First-principles data

- Cu1 K1 O1 [I4/mmm], (1 1 0) surface: DFT-r2SCAN surface energy σ 0.28 J/m2
- N6 Ta3 Zr1 [Pmc2₁], (0 1 0) surface: DFT-r2SCAN surface energy σ 1.70 J/m2